Task: estimate the r2SCAN meta-GGA result for As1 Ga1 La1 Rh2 (P4/nmm, No. 129).
Answer: average interband dielectric loss factor ε″ over the 800–2500 nm band 26